Computed values

gaseous ZrCl3(NMe2) (name: trichloro(dimethylamido)zirconium) was studied in ωB97M-V without VV10//ωB97X-D3(BJ), where its dipole moment equals 3.63 D.
The reaction Ru(EtCp)2 → Ru(EtCp)* + EtCp* (Ru(EtCp)2 = bis(ethylcyclopentadienyl)ruthenium) on clean (110) facet of Mo (1.12 nm² supercell, gas pressure 10 Pa) was studied in transition-state theory on r2SCAN+rVV10 (remark: this method missed its lab check on sticking probabilities; a higher saddle may lie on the way; crowded by its periodic images; the adsorbed molecule has a nearly broken bond; with estimated vibrations), where its log10 of the net rate per site in s⁻¹, ignoring competing reactions (150 °C) equals 2.4, its log10 of the net rate per site in s⁻¹, ignoring competing reactions (250 °C) equals 4.0, its log10 of the net rate per site in s⁻¹, ignoring competing reactions (350 °C) equals 4.1 and its log10 of the net rate per site in s⁻¹, ignoring competing reactions (450 °C) equals 4.1.
the reaction Al(C2H5)2F* → Al(C2H5)F* + C2H5* on Al/Ir-terminated IrAl(110) was studied in r2SCAN+rVV10//rev-vdW-DF2 (remark: the same calculation in rev-vdW-DF2 missed its lab check), where its activation barrier from the adsorbed reactant equals 0.16 eV and its energy of the transition state relative to the gas-phase reactant equals -2.47 eV.
inward fluorine diffusion at Mo3Si(110) (Si-terminated) (1.5 F/nm², most stable site at depth ≤ 2.15 Å → most stable site at 2.15–4.3 Å depth) was studied in r2SCAN+rVV10 + harmonic transition-state theory on rescaled rev-vdW-DF2 geometries and vibrations (remark: not checked against measurements), where its log10 of the rate constant in s⁻¹ (200 °C) equals 6.4, its log10 of the rate constant in s⁻¹ (300 °C) equals 7.5 and its log10 of the rate constant in s⁻¹ (400 °C) equals 8.3.
[Fe(CN)(H2O)5]2+ (solvent: water) (octahedral, sextet, ligand bound by 1 C; ligand, in any protonation state: cyanide) was studied in ωB97M-V/SMD//B3LYP-D4 with 12 explicit outer waters (remark: a structure keeps a stray imaginary mode), where its total intrinsic atomic orbital charge on the outer waters equals 0.84 e.
Within r2SCAN+rVV10, methylsilane adsorbed on H/Si(100)-(2×1) at one H per dimer atom (1.18 nm² surface unit cell) is found to have a change in the cell's dipole moment on adsorption (positive if its positive end points outward) of 0.09 e Å, a zero-point correction to the adsorption energy of 0.03 eV and a harmonic entropy of adsorption (250 °C, 1 bar) of -129 J/(mol K).
thermal atomic layer deposition of ruthenium on Ru(0001) with Ru(C6H6)(CHD) as precursor and HCHO as co-reactant (doses: 10 Pa for 2 s then 100 Pa for 10 s, with 5 s purges, chd: 1,3-cyclohexadiene) was studied in a mean-field microkinetic model on r2SCAN+rVV10//rev-vdW-DF2 (worse than guessing on published processes) (remark: this model missed its lab check; the model has no sink for the precursor's carbon, so any that stays limits growth; no growth of Ru, with solid C favoured; that may be false, as this functional puts deposition too far uphill; a gap in growth may be false, as a full layer can jam in the model), where its net Ru growth per cycle (300 °C) equals 0.00 atoms/nm² and its net Ru growth per cycle (400 °C) equals 0.00 atoms/nm².
Within LC-ωPBE-D3(BJ)/SMD//B3LYP-D4, the aqueous cleavage of the Si-Cl bond of Si(OSiH3)2(OH)-Cl (a cluster model of SiO2 with leftover Cl) by OH⁻ (3 further explicit waters, etchant at 1 mol/L, direct path with no adduct) (remark: this method missed its lab check) is found to have a Gibbs energy barrier at 25 °C (largest rise from the reactants or any minimum reached first) of 53.0 kJ/mol and a log10 of the Eyring rate per bond in s⁻¹ (25 °C, 1 mol/L of etchant) of 3.5.
an isolated neutral Co–Ba atom pair (lowest-energy electronic solution found, interaction potential in units of the bare nucleus–nucleus Coulomb energy) was studied in scalar-relativistic r2SCAN (remark: not checked against measurements), where its screening function (0.3 Å apart) equals 0.126, its screening function (0.35 Å apart) equals 0.0986, its screening function (0.4 Å apart) equals 0.0790, its screening function (0.45 Å apart) equals 0.0629, its screening function (0.5 Å apart) equals 0.0497 and its screening function (0.6 Å apart) equals 0.0324.
P21/c Hf0.5Zr0.5O2 with 18.8% of the cations replaced by Sn (zero pressure, one Hf13Zr13Sn6O64 SQS) was studied in r²SCAN (remark: not checked against measurements), where its energy relative to the polar Pca21 phase equals -41.2 meV per formula unit.
Within PBE0-D3(BJ)//ωB97X-D3(BJ), the gas-phase dissociative electron attachment e⁻ + YH(OMe)2 → Y(OMe)2 + H⁻ (remark: not checked against measurements) is found to have a thermochemical threshold energy at 0 K of 2.17 eV.
Within PBEsol on rescaled r2SCAN geometries, a free-standing 0.48 nm diameter [110] nanowire of Cu (space group Fm-3m) (4 atoms per repeat, 300 K, current along the wire) (remark: not checked against measurements) is found to have a ballistic conductance of 3.00 G₀, a ballistic conductance per cross-sectional area of 1.29 ×10¹⁵ S/m², a ratio to the bulk's ballistic conductance per area of 1.09 and a ratio to the bulk's conductivity (at the same constant relaxation time) of 1.12.